Calculated properties

compound & symmetry & functional & energy of mixing from Cs2SiP2 and Cs2SiAs2 in the Ibam structure [meV/atom] \\
\hline
AsCs4P3Si2 & Cm & r2SCANh & 0.976 \\